DFT results

We ran optB88-vdW on tetragonal TiSiO₄ (I4̄, tetragonal) (remark: doubtful: it relaxed to a cell whose proportions differ from the given one's by over 8%; without LO-TO splitting) and found that its highest-frequency Γ mode without LO–TO splitting is 969 cm⁻¹.
When TiNbO4 (P-4m2) (at 3 GPa) is calculated with PBEsol, the calculated band gap is 0.00 eV.